Simulation summary

Mg substituting for As in BiRu2AsO6 [R3] (1 in 4) was studied in GGA-PBEsol, where its computed energy of the lowest unoccupied state relative to the highest occupied state equals 0.000 eV.
Within LDA, Hfᵢ× in ordered Hf₀.₅Ti₀.₅S₂ [P3̄m1, no. 164] (24-atom cell) is found to have a computed energy of the lowest unoccupied state relative to the highest occupied state of 0.000 eV.
Within r²SCAN, ordered Sn₀.₃₇₅Si₀.₁₂₅Ge₀.₅ [Cm, no. 8] (under -0.5% of biaxial strain in the (11-20) plane (on the ordered crystal's own axes)) is found to have a computed energy of the lowest unoccupied state relative to the highest occupied state of 0.000 eV.
Within vdW-DF-cx, Sb(Se) in HfSe₂ [P3̄m1, no. 164] (under -1% of biaxial strain in the (0001) plane, 1 in 18) is found to have a computed energy of the lowest unoccupied state relative to the highest occupied state of 0.000 eV.
Ga(Zn) in BiZnK [P4/nmm, no. 129] (12.5% Ga) was studied in PBEsol+D3, where its computed energy of the lowest unoccupied state relative to the highest occupied state equals 0.000 eV.
Within SCAN, As(O) in rutile GeO₂ (1 in 16) is found to have a computed energy of the lowest unoccupied state relative to the highest occupied state of 0.854 eV.
Within revPBE+D3(BJ), ordered In₀.₂₅Ga₀.₅Al₀.₂₅As [P3m1, no. 156] is found to have a computed energy of the lowest unoccupied state relative to the highest occupied state of 0.095 eV.
V(Ge)× (site 2 of 9) in ordered Ge₀.₇₅Si₀.₂₅ [P3m1, no. 156] (48-atom cell) was studied in HSE (remark: doubtful: the moment doesn't fit the electron count, so bands are partly filled on this k-mesh), where its computed energy of the lowest unoccupied state relative to the highest occupied state equals 0.000 eV, its total magnetic moment per cell equals 0.989 μ_B and its largest atomic spin magnetic moment equals 0.172 μ_B.
Within LDA, v(Sn)× in stannite-type SnCoCu₂S₄ (32-atom cell) (remark: doubtful: the moment doesn't fit the electron count, so bands are partly filled on this k-mesh) is found to have a computed energy of the lowest unoccupied state relative to the highest occupied state of 0.000 eV.
V(Ga)× (site 2 of 3) in AlGa₃In₂N₆ [Pm, no. 6] (24-atom cell) was studied in HSE, where its computed energy of the lowest unoccupied state relative to the highest occupied state equals 0.888 eV, its total magnetic moment per cell equals 3 μ_B and its largest atomic spin magnetic moment equals 0.578 μ_B.
V(P)× in marcasite RuP₂ (24-atom cell) was studied in LDA, where its computed energy of the lowest unoccupied state relative to the highest occupied state equals 0.000 eV.
Within r2SCAN+D3(BJ), v(S)× (site 1 of 3) in ZrSSe [P3m1, no. 156] (36-atom cell) (remark: doubtful: the moment doesn't fit the electron count, so bands are partly filled on this k-mesh) is found to have a computed energy of the lowest unoccupied state relative to the highest occupied state of 0.000 eV.
Within GGA-PBEsol, ordered Sn₀.₅Ge₀.₁₂₅Si₀.₃₇₅ [Pmm2, no. 25] is found to have a computed energy of the lowest unoccupied state relative to the highest occupied state of 0.000 eV.
Within r2SCANh, Ga₄In₂As₅Sb [P3m1, no. 156] (remark: doubtful: the step to a band edge, which was taken from another method's bands, may not hold here) is found to have a computed energy of the lowest unoccupied state relative to the highest occupied state of 0.072 eV.
Within RPBE, CoIrSi₂ [P2₁, no. 4] is found to have a computed energy of the lowest unoccupied state relative to the highest occupied state of 0.000 eV.
Within AM05, ordered CdSe₀.₅Te₀.₅ [R3m, no. 160] (under -1.2% of biaxial strain in the (0001) plane ({111} on the underlying cubic axes)) is found to have a computed energy of the lowest unoccupied state relative to the highest occupied state of 0.115 eV.
N(S) in MoSSe [P6̄m2, no. 187] (25% N) was studied in GFN1-xTB (tight binding) (remark: doubtful: it relaxed to a cell whose proportions differ from the given one's by over 8%), where its computed energy of the lowest unoccupied state relative to the highest occupied state equals 0.000 eV.
Within vdW-DF-C09, Sb₂S₃ [R3̄m, no. 166] is found to have a computed energy of the lowest unoccupied state relative to the highest occupied state of 0.000 eV.
AlIn₂Sb₂As [P3m1, no. 156] was studied in r²SCAN, where its computed energy of the lowest unoccupied state relative to the highest occupied state equals 0.000 eV.
Sb(S) (site 1 of 5) in ordered Cd₀.₄Zn₀.₆S [R3m, no. 160] (20% Sb) was studied in GGA-PBE, where its computed energy of the lowest unoccupied state relative to the highest occupied state equals 0.000 eV.
Within GFN1-xTB (tight binding), v(Si)× (site 1 of 3) in ordered Ge₀.₇Si₀.₃ [R3m, no. 160] (30-atom cell) is found to have a computed energy of the lowest unoccupied state relative to the highest occupied state of 0.000 eV.
As(S) in ordered HgS₀.₅Te₀.₅ [P4̄m2, no. 115] (under -0.5% of biaxial strain in the (001) plane, 1 in 8) was studied in SCAN, where its computed energy of the lowest unoccupied state relative to the highest occupied state equals 0.000 eV.
In(Hg) in ordered Hg₀.₅Zn₀.₅S₀.₅Te₀.₅ [R3m, no. 160] (1 in 7) was studied in LDA, where its computed energy of the lowest unoccupied state relative to the highest occupied state equals 0.000 eV.
Within LDA, a neutral Ge interstitial in GeSi7 [R3m] (32-atom cell) is found to have a computed energy of the lowest unoccupied state relative to the highest occupied state of 0.000 eV.